According to HSE06, Si hopping along Si⁰-Si²⁺-O at a Si(110)/SiO2 interface, model G (entry 40: Si-Si 2.35 Å, Si-O-Si 145°) at -3.0% strain has a defect formation energy relative to the atom in c-Si of 2.69 eV.
According to r2SCAN, a Σ9(221) copper grain boundary with carbon in interstice 1 and oxygen substituted at the spacious site has a segregation energy per point defect of -0.89 eV, a grain boundary excess energy of -0.63 J m-2 and an excess volume of 1.15 Å.
At the r2SCAN level, As at film void site 1 (neighbors Ti ×4, Ge ×2, Si ×1) in a-Ti0.62(Si,Ge)0.38/Si0.5Ge0.5 contact stack sample #4 shows a V_doped − V_undoped of 9.74 Å^3, a residual energy after dopant removal of 0.00026 eV and an unsigned residual change in volume following dopant removal of 0.023 Å^3.
According to HSE06, Si hopping along Si³⁺-Ge(for O)-Si⁴⁺ at a Si(001)/SiO2 interface, model A (across 2: Si-O-Si 124°) has a reaction energy of the hop of 0.140 eV.
According to the mean of r2SCAN and BEEF-vdW, O2 on the oxygen-precovered (111) surface of palladium (1/2 monolayer O) has an activation energy for O2 dissociation of 1.88 eV, an O2 dissociative chemisorption energy of 0.69 eV and an initial work function before O2 adsorbs of 6.43 eV.
According to r2SCAN (CP2K, on a learned potential's structure, mesh ang: 28, transmission mesh ang: 130), the Ru (10-12) GB co-doped with S (interstitial position 1) and O (large-volume substitutional position) has a specific resistance AR of 1.137 fΩ m².
At the HSE06+SOC level, the Se-for-Si substitution at plane 5, site 8 (4-fold coordinated by Si) in wide sample 1 of the a-Ti0.50Si0.50-on-Si contact shows a segregation energy relative to the bulk of -0.2 eV and a ΔΦBn of -0.362 eV.
According to a tunnelling model on r2SCAN (VASP, relaxed), B in a void of the film (site 1, with 3 Ti and 5 Ge as neighbours) at a contact of amorphous Ti0.50Ge0.50 on Ge, sample 2 has a log10 of the specific contact resistance in Ω cm² of -9.15.
According to r2SCAN (PySCF), the reaction in which GaF inserts into the bond between H3Si and OH has an energy of reaction of 14.49 kJ/mol.
At the HSE06 (our DFT code, on a learned potential's structure, coarse mesh) level, a Σ27(115) copper grain boundary with oxygen occupying interstice 1 shows a segregation energy per point defect of -0.79 eV.
At the LDA (SIESTA, on a learned potential's structure, single-ζ) level, the Mo Σ19(116) GB with S substituting for Mo at the open site shows a specific resistance AR of 0.865 fΩ m².
According to LDA (SIESTA, unrelaxed, basis: double-ζ polarised, grid ry: 400, mesh ang: 28, reach ang: 12, transmission mesh ang: 130), a Σ13(510) molybdenum grain boundary has a specific resistance AR of 0.543 fΩ m².